First-principles data

* ScInN$_{2}$ [P4/mmm, tetragonal]: DFT (LDA) Voigt–Reuss–Hill shear modulus 126.7 GPa, aggregate Young's modulus Y (VRH) 315.8 GPa, elastic stiffness constant C$_{11}$ 403.0 GPa, elastic stiffness constant C$_{12}$ 93.51 GPa, elastic stiffness constant C$_{13}$ 135.7 GPa
* NaYC2O6 [C2], +1.6% uniaxial strain along [100]: MACE-MPA-0 (machine-learned potential) volume per atom 12.6 Å^3/atom
* Ge$_{2}$CO$_{2}$ [I$\bar{4}$m2, tetragonal], ε$_{biax}$ = +1% in the (001) plane, all other strains zero: PBE+D3 calculated E$_{g}$^dir 1.296 eV
* 6R-CaSi$_{2}$ [R$\bar{3}$m, rhombohedral]: DFT (LDA) mean density of states in a window of roughly ±0.2 eV centred on E$_{F}$ 0.178 states/eV per atom
* SnVSeTe$_{3}$ [P3m1, trigonal]: DFT-PBE total magnetic moment per atom 0.17 μB/atom
* SnGe$_{4}$Si [P3m1, trigonal], (11$\bar{2}$0) in-plane biaxial strain of -1.5%: AM05+SOC calculated band gap 0.00 eV
* cubic YSn$_{3}$: SevenNet-l3i5 (machine-learned potential) lowest optical-branch frequency at the BZ center (negative for an imaginary mode) 39.84 1/cm
* rutile RuO$_{2}$, +0.5% uniaxial deformation along [001]: GFN1-xTB (tight binding) (remark: without LO-TO splitting) top zone-centre optical mode 535 1/cm [experimental value: unstrained RuO2 (rutile, P42/mnm): highest zone-centre phonon 716 cm⁻¹ (single crystal, B2g, highest of Raman-active modes only, Raman scattering)]